Calculated properties

Compound  Space group  System  Functional  Remark  Result
PdRhIrO6  #163  -  DFT (r2SCAN)  -  main component V_zz of the EFG tensor at Ir 9.13 ×10²¹ V/m²; Ir quadrupolar asymmetry parameter η_Q 0.00; magnitude of the Ir quadrupole coupling constant 180 MHz; highest Ir NQR frequency 90.1 MHz
Y3Rh9Sn3Si2  P-62m  electrons  r2SCAN + spin-orbit coupling  The undoped crystal's own electrons and holes change the coefficient by 10 μV/K or more up to 10²¹ per cm³ at 300 K, up to 10²¹ at 600 K and up to 10²¹ at 900 K, and the second set's often at heavier doping and lower temperature too. Those values hang on the overlap, and on giving electrons and holes the same relaxation time. HSE06 gives these bands no gap  Seebeck coefficient α for a doping density of 1e+18/cm³ at 300 K -6 μV/K; Seebeck coefficient α for a doping density of 1e+20/cm³ at 300 K -8 μV/K
InGaAs2 (001)–WSi2 interface  -  -  DFT (r2SCAN)  -  interfacial energy γ 1.88 J m⁻²
hexagonal MnNiGa  -  -  r2SCAN + spin-orbit coupling  -  μ_orb of Mn (spins ∥ c) 0.012 Bohr magnetons; orbital contribution to the Mn magnetic moment with spins oriented along the a axis 0.011 Bohr magnetons